Calculated properties

When the Ti_Ru + O_i defect complex in ruthenium (Ru) (#194) (96-site supercell, 1.83 Å apart, sharing no host neighbours, O beside 3 Ru) is calculated with r2SCAN meta-GGA, the excess relaxation volume of the pair over the two separated defects combined is -1.0 Å³, the maximum host-atom displacement is 0.21 Å, the q_Bader(Ti) is 1.50 e, the minimum Ti-Ru distance is 2.45 Å, the off-centre shift of titanium relative to its lattice site is 0.37 Å and the q_Bader(O) is -1.03 e.